DFT results

When ordered In$_{0.25}$Ga$_{0.75}$Sb(11$\bar{2}$0) surface in R3m, rhombohedral (8.9-Å-thick slab) is calculated with DFT-LDA, the electron affinity is 4.08 eV. When an isolated sheet of MoSTe in R3m, rhombohedral (1-layer-thick film) is calculated with HSE (remark: doubtful), the electron affinity is 4.66 eV. When an isolated sheet of BiSbTe$_3$ in P2$_1$/m, monoclinic (number of layers: 2) is calculated with r²SCAN, the electron affinity is 4.27 eV. When an isolated sheet of Sn$_2$GeSe$_6$ in P$\bar{3}$1m, trigonal (number of layers: 2) is calculated with GGA-PBE, the electron affinity is 5.44 eV. When the (110) surface of Ga3P2As in Cmc21 (11.4 Å film) is calculated with GGA-PBE, the electron affinity is 3.88 eV. We ran GGA-PBEsol on the (110) surface of Si2N2O in Cmc21 (18.8 Å film) and found that its electron affinity is 2.99 eV. When the (11-20) surface of YScAlN3 in P3m1 (9.5 Å film) is calculated with r²SCAN, the electron affinity is 1.92 eV. We ran r²SCAN on KF(001) surface in Fm$\bar{3}$m, cubic (5.3-Å-thick slab) and found that its electron affinity is 0.38 eV. When the (010) surface of SiGe in Imm2 (7.9 Å film, hydrogen-capped) is calculated with GGA-PBEsol, the electron affinity is 3.49 eV. When ordered ZnS$_{0.5}$Se$_{0.5}$(11$\bar{2}$0) surface in P3m1, trigonal (3.9-Å-thick slab) is calculated with RPBE, the electron affinity is 3.12 eV. Experimentally, MoS2 (P63/mmc) has an electron affinity of 4 eV. When a sheet of 3R-MoS2 in R3m (4 layers) is calculated with HSE06@PBE (remark: doubtful), the electron affinity is 3.84 eV. We ran DFT-LDA on a sheet of In2TeSe in P63mc (3 layers) (remark: doubtful) and found that its electron affinity is 4.69 eV.